First-principles data

1. HgMg2SeTe2 (space group P3m1, no. 156), +2.4% biaxial strain in the (0001) plane, other dimensions held: PET-OMAD-S+D3(BJ) (machine-learned potential) energy difference ΔE with respect to the unstrained lattice 10.20 meV atom⁻¹, mean in-plane normal stress in the tension-positive convention 2.151 GPa
2. WMo3 (space group Immm): GGA-PBEsol atomic volume 15.4 Å3/atom